First-principles data

Within LAK on r2SCAN geometries, a Ga atom (bonded to 4 O; 3.06 Å from the defect) at interstitial H (charge +1; as a hydroxyl; nearest metals Ga at 2.5 Å, In at 2.7 Å, Zn at 2.7 Å, Zn at 2.7 Å and Zn at 2.9 Å) in amorphous In-Ga-Zn oxide (In:Ga:Zn = 1:1:2) (remark: such values missed their lab check; a learned potential made the glass) is found to have a quadrupole coupling C_Q of ⁷¹Ga of 26.5 MHz.

A Ga atom (bonded to 4 O; 3.90 Å from the defect) at interstitial H (charge -1; as a hydroxyl; nearest metals In at 2.5 Å, Zn at 2.7 Å, Zn at 2.7 Å, In at 3.6 Å and Ga at 3.6 Å) in low-density a-InGaZnO4 (ρ = 4.75 g/cm³) was studied in LAK on r2SCAN geometries (remark: such values missed their lab check; a learned potential made the glass; metals trap two of the electrons, and in HSE06 such forms are almost never as stable as charge +1; the sign means little, as η is near 1), where its quadrupole coupling C_Q of ⁷¹Ga equals -20.6 MHz.

A Ga atom (bonded to 4 O; 3.74 Å from the defect) at interstitial H (charge -1; as a hydroxyl; nearest metals Ga at 2.4 Å, Zn at 2.5 Å, Zn at 2.5 Å, Ga at 2.6 Å and Ga at 2.7 Å) in non-crystalline Ga-Zn oxide of metal composition Ga:Zn = 5:1 was studied in LAK on r2SCAN geometries (remark: such values missed their lab check; a learned potential made the glass; metals trap two of the electrons; includes a lasting rearrangement of the glass), where its quadrupole coupling C_Q of ⁷¹Ga equals 10.4 MHz.

Within HSE06 on r2SCAN geometries, a Ga atom (bonded to 5 O; 3.94 Å from the defect) at an O vacancy holding one H (charge -1; as H on metal; the missing O was bonded to 2 Ga and 1 Zn; nearest metals Zn at 1.6 Å, Ga at 1.7 Å, Ga at 1.9 Å, Ga at 3.2 Å and Ga at 3.2 Å) in amorphous 1:4:1 indium-gallium-zinc oxide (remark: such values missed their lab check; a learned potential made the glass; metals trap two of the electrons, and in HSE06 such forms are almost never as stable as charge +1) is found to have a quadrupole coupling C_Q of ⁷¹Ga of 10.3 MHz.

A Ga atom (bonded to 4 O at 1.84 to 1.89 Å) (the 3rd highest in coupling of 3 such) in non-crystalline In-Ga oxide of metal composition In:Ga = 1:5 (defect-free, quenched sample 3) was studied in r2SCAN with semicore states (remark: such values missed their lab check; a learned potential made the glass; the sign means little, as η is near 1), where its quadrupole coupling C_Q of ⁷¹Ga equals -17.9 MHz.

A Ga atom (bonded to 4 O; 2.60 Å from the defect) at interstitial H (charge -1; as a hydroxyl; nearest metals Zn at 2.4 Å, Ga at 2.5 Å, Ga at 2.6 Å, Zn at 2.6 Å and Ga at 2.9 Å) in non-crystalline Ga-Zn oxide of metal composition Ga:Zn = 1:1 was studied in HSE06 on r2SCAN geometries (remark: such values missed their lab check; a learned potential made the glass; metals trap two of the electrons), where its quadrupole coupling C_Q of ⁷¹Ga equals 19.7 MHz.

Within LAK on r2SCAN geometries, a Ga atom (bonded to 5 O; 3.79 Å from the defect) at an O vacancy (charge +2; the missing O was bonded to 4 In; nearest metals In at 2.2 Å, In at 2.4 Å, In at 2.5 Å, In at 2.5 Å and In at 3.0 Å) in amorphous 3:2:1 indium-gallium-zinc oxide (remark: such values missed their lab check; a learned potential made the glass) is found to have a quadrupole coupling C_Q of ⁷¹Ga of -16.0 MHz.

A Ga atom (bonded to 5 O; 2.97 Å from the defect) at interstitial H (charge -1; as a hydroxyl; nearest metals Ga at 2.4 Å, Ga at 2.4 Å, Ga at 2.5 Å, Ga at 3.0 Å and Ga at 3.2 Å) in amorphous form of Ga2O3 was studied in LAK on r2SCAN geometries (remark: such values missed their lab check; a learned potential made the glass; metals trap two of the electrons), where its quadrupole coupling C_Q of ⁷¹Ga equals 23.7 MHz.

A Ga atom (bonded to 4 O; 3.97 Å from the defect) at an O vacancy (charge 0; the missing O was bonded to 2 In and 1 Ga; nearest metals Ga at 1.6 Å, In at 1.7 Å, In at 2.7 Å, In at 2.9 Å and Ga at 3.4 Å) in non-crystalline In-Ga oxide of metal composition In:Ga = 1:2 was studied in HSE06 on r2SCAN geometries (remark: such values missed their lab check; a learned potential made the glass), where its quadrupole coupling C_Q of ⁷¹Ga equals 13.9 MHz.

Within HSE06 on r2SCAN geometries, a Ga atom (with a share of the trapped electrons; neighbours O at 1.88, 1.89, 2.12 and 2.14 Å; nearest metal In at 2.71 Å; 1.95 Å from the defect) at an O vacancy (charge 0; the missing O was bonded to 2 In and 2 Ga; nearest metals In at 1.9 Å, Ga at 1.9 Å, Ga at 2.4 Å, In at 2.4 Å and In at 3.6 Å) in amorphous 2:3:1 indium-gallium-zinc oxide (remark: such values missed their lab check; a learned potential made the glass) is found to have a quadrupole coupling C_Q of ⁷¹Ga of -19.7 MHz and a field-gradient asymmetry η of 0.69.

Within HSE06 on r2SCAN geometries, a Ga atom (bonded to 4 O; 2.54 Å from the defect) at interstitial H (charge -1; as a hydroxyl; nearest metals Ga at 2.5 Å, Ga at 2.7 Å, Ga at 3.1 Å, Ga at 3.3 Å and Ga at 3.3 Å) in non-crystalline Ga-Zn oxide of metal composition Ga:Zn = 2:1 (remark: such values missed their lab check; a learned potential made the glass; metals trap two of the electrons; includes a lasting rearrangement of the glass) is found to have a quadrupole coupling C_Q of ⁷¹Ga of 31.0 MHz.

Within HSE06 on r2SCAN geometries, a Ga atom (bonded to 4 O; 3.50 Å from the defect) at an O vacancy holding one H (charge -1; as H on metal; the missing O was bonded to 1 In and 2 Ga; nearest metals Ga at 1.7 Å, Ga at 2.1 Å, Ga at 2.5 Å, In at 3.2 Å and In at 3.4 Å) in amorphous 1:2:1 indium-gallium-zinc oxide (remark: such values missed their lab check; a learned potential made the glass; metals trap two of the electrons, and in HSE06 such forms are almost never as stable as charge +1; includes a lasting rearrangement of the glass) is found to have a quadrupole coupling C_Q of ⁷¹Ga of 17.3 MHz.

A Ga atom (bonded to 4 O; to 5 O without the defect; 2.11 Å from the defect) at an O vacancy holding two H (charge +2; as one H on metal and a hydroxyl; the missing O was bonded to 1 In and 2 Ga; nearest metals Ga at 2.0 Å, Ga at 2.1 Å, In at 2.4 Å, In at 3.0 Å and Ga at 3.7 Å) in non-crystalline In-Ga oxide of metal composition In:Ga = 2:1 was studied in HSE06 on r2SCAN geometries (remark: such values missed their lab check; a learned potential made the glass), where its quadrupole coupling C_Q of ⁷¹Ga equals 19.9 MHz.